First-principles data

Crystal	Case	Theory	Remark	Result
amorphous InGaZnO4	O atom (bonded to 2 In, 1 Ga and 1 Zn; 3.36 Å from the defect) at an O vacancy holding one H (charge -1; as H on metal; the missing O was bonded to 2 Ga and 1 Zn; nearest metals Ga at 1.4 Å, Zn at 1.9 Å, Ga at 2.3 Å, Ga at 3.0 Å and Zn at 3.4 Å)	LAK on r2SCAN geometries	such values missed their lab check; a learned potential made the glass; it may ionize in a larger cell; metals trap two of the electrons, and in HSE06 such forms are almost never as stable as charge +1	¹⁷O quadrupole coupling C_Q (eQV_zz/h) 2.39 MHz
amorphous In-Ga-Zn oxide (In:Ga:Zn = 2:3:1)	O atom (bonded to 2 In, 1 Ga and 1 Zn; to 2 In and 1 Zn without the defect; 3.85 Å from the defect) at an O vacancy with one H 4.2 Å away (charge -1; as H on metal; the missing O was bonded to 2 In and 2 Ga; the metals nearest to the vacant site are In at 1.6 Å, Zn at 1.8 Å, Ga at 1.9 Å, Ga at 3.1 Å and Ga at 3.6 Å)	DFT (r2SCAN)	such values missed their lab check; a learned potential made the glass; it may ionize in a larger cell; metals trap two of the electrons, and in HSE06 such forms are almost never as stable as charge +1	¹⁷O quadrupole coupling C_Q (eQV_zz/h) -1.45 MHz; EFG asymmetry parameter η 0.77
amorphous In-Zn oxide (In:Zn = 1:5)	O atom (bonded to 1 In and 3 Zn at 2.02 to 2.23 Å), defect-free, quenched sample 3	LAK on r2SCAN geometries	such values missed their lab check; a learned potential made the glass	¹⁷O quadrupole coupling C_Q (eQV_zz/h) 2.56 MHz
amorphous In-Zn mixed oxide with a molar In-to-Zn ratio of 2:1	O atom (bonded to 1 In and 3 Zn; 3.11 Å from the defect) at interstitial H (charge +1; as a hydroxyl; nearest metals Zn at 2.4 Å, Zn at 2.5 Å, In at 2.6 Å, Zn at 2.6 Å and Zn at 3.0 Å)	LAK on r2SCAN geometries	such values missed their lab check; a learned potential made the glass	¹⁷O quadrupole coupling C_Q (eQV_zz/h) 1.93 MHz
amorphous In-Ga oxide (In:Ga = 1:5)	O atom (bonded to 1 In and 2 Ga; 3.99 Å from the defect) at an O vacancy (charge +2; the missing O was bonded to 1 In and 2 Ga; nearest metals In at 1.9 Å, Ga at 2.0 Å, Ga at 2.6 Å, Ga at 2.7 Å and In at 3.3 Å)	LAK on r2SCAN geometries	such values missed their lab check; a learned potential made the glass; includes a lasting rearrangement of the glass	¹⁷O quadrupole coupling C_Q (eQV_zz/h) 5.65 MHz
amorphous In-Ga-Zn oxide (In:Ga:Zn = 3:2:1)	O atom (bonded to 1 In, 2 Ga and 1 Zn at 1.87 to 2.57 Å), defect-free, quenched sample 8	LAK on r2SCAN geometries	such values missed their lab check; a learned potential made the glass	¹⁷O quadrupole coupling C_Q (eQV_zz/h) 2.63 MHz
amorphous Ga2O3	O atom (bonded to 3 Ga; 3.70 Å from the defect) at an O vacancy (charge +2; the missing O was bonded to 3 Ga; nearest metals Ga at 1.9 Å, Ga at 2.1 Å, Ga at 2.4 Å, Ga at 3.5 Å and Ga at 3.5 Å)	HSE06 on r2SCAN geometries	such values missed their lab check; a learned potential made the glass	¹⁷O quadrupole coupling C_Q (eQV_zz/h) 5.87 MHz
amorphous In-Ga oxide (In:Ga = 2:1)	O atom (bonded to 3 In and 1 Ga; 3.14 Å from the defect) at interstitial H (charge -1; as a hydroxyl; nearest metals In at 2.5 Å, Ga at 2.6 Å, In at 2.6 Å, In at 2.7 Å and In at 3.3 Å)	LAK on r2SCAN geometries	such values missed their lab check; a learned potential made the glass; metals trap two of the electrons, and in HSE06 such forms are almost never as stable as charge +1	¹⁷O quadrupole coupling C_Q (eQV_zz/h) -1.37 MHz
amorphous 1:3:6 indium-gallium-zinc oxide	O atom (bonded to 2 In and 1 Zn; 3.04 Å from the defect) at an O vacancy with one H 4.0 Å away (charge -1; as H on metal; the missing O was bonded to 2 Ga and 2 Zn; the metals nearest to the vacant site are Ga at 1.3 Å, Zn at 1.8 Å, Zn at 2.0 Å, Zn at 3.1 Å and Ga at 3.6 Å)	LAK on r2SCAN geometries	such values missed their lab check; a learned potential made the glass; metals trap two of the electrons, and in HSE06 such forms are almost never as stable as charge +1; includes a lasting rearrangement of the glass	¹⁷O quadrupole coupling C_Q (eQV_zz/h) -3.80 MHz
amorphous 1:3:2 indium-gallium-zinc oxide	O atom (bonded to 2 Ga and 1 Zn; 2.68 Å from the defect) at an O vacancy holding two H (charge +2; as one H on metal and a hydroxyl; the missing O was bonded to 2 Ga and 2 Zn; nearest metals Zn at 1.5 Å, Ga at 1.9 Å, Zn at 2.2 Å, Ga at 2.3 Å and Ga at 3.3 Å)	LAK on r2SCAN geometries	such values missed their lab check; a learned potential made the glass	¹⁷O quadrupole coupling C_Q (eQV_zz/h) 2.72 MHz
amorphous Ga-Zn mixed oxide with a molar Ga-to-Zn ratio of 2:1	O atom (bonded to 2 Ga and 2 Zn at 1.90 to 2.14 Å), pristine, quenched model 6	LAK on r2SCAN geometries	such values missed their lab check; a learned potential made the glass	¹⁷O quadrupole coupling C_Q (eQV_zz/h) -2.34 MHz
amorphous In-Ga-Zn oxide (In:Ga:Zn = 1:4:1)	O atom (bonded to 1 In, 1 Ga and 2 Zn at 1.94 to 2.22 Å), defect-free, quenched sample 5	r2SCAN with semicore states	such values missed their lab check; a learned potential made the glass; the sign means little, as η is near 1	¹⁷O quadrupole coupling C_Q (eQV_zz/h) 2.47 MHz
amorphous In-Ga mixed oxide with a molar In-to-Ga ratio of 1:2	O atom (bonded to 4 In; 3.05 Å from the defect) at an O vacancy (charge +2; the missing O was bonded to 1 In and 3 Ga; nearest metals Ga at 1.8 Å, Ga at 2.3 Å, In at 2.8 Å, Ga at 3.2 Å and Ga at 3.5 Å)	LAK on r2SCAN geometries	such values missed their lab check; a learned potential made the glass	¹⁷O quadrupole coupling C_Q (eQV_zz/h) 3.72 MHz
amorphous In2O3	O atom (bonded to 4 In at 2.11 to 2.16 Å), pristine, quenched model 6	LAK on r2SCAN geometries	such values missed their lab check; a learned potential made the glass	¹⁷O quadrupole coupling C_Q (eQV_zz/h) 3.15 MHz
amorphous 2:1:1 indium-gallium-zinc oxide	O atom (bonded to 3 In; 3.58 Å from the defect) at an O vacancy with one H 3.7 Å away (charge -1; as H on metal; the missing O was bonded to 1 In, 1 Ga and 1 Zn; the metals nearest to the vacant site are In at 2.2 Å, In at 2.6 Å, Ga at 3.3 Å, Zn at 3.6 Å and Ga at 3.8 Å)	LAK on r2SCAN geometries	such values missed their lab check; a learned potential made the glass; it may ionize in a larger cell; metals trap two of the electrons, and in HSE06 such forms are almost never as stable as charge +1; includes a lasting rearrangement of the glass	¹⁷O quadrupole coupling C_Q (eQV_zz/h) 5.58 MHz
amorphous In-Zn mixed oxide with a molar In-to-Zn ratio of 1:2	O atom (bonded to 1 In and 3 Zn; 2.73 Å from the defect) at interstitial H (charge -1; as a hydroxyl; nearest metals Zn at 2.7 Å, In at 2.7 Å, Zn at 2.8 Å, Zn at 3.1 Å and Zn at 3.1 Å)	HSE06 on r2SCAN geometries	such values missed their lab check; a learned potential made the glass; it may ionize in a larger cell; metals trap two of the electrons, and in HSE06 such forms are almost never as stable as charge +1; includes a lasting rearrangement of the glass	¹⁷O quadrupole coupling C_Q (eQV_zz/h) 3.30 MHz